Computed values

Task: estimate the DFT (r2SCAN) result for configuration 489986 of the −1 charge state of the defect formed in silicon by removing 3 host atom(s) and introducing 2 boron atom(s).
Answer: E − E_initial -0.38 eV